Simulation summary

Crystal & Space group & System & Theory & Shortest Pt–Pt distance [Å] \\
\hline
Pt1 Rh3 Ru8 & P1, triclinic & close pair & r2SCAN & 2.708 \\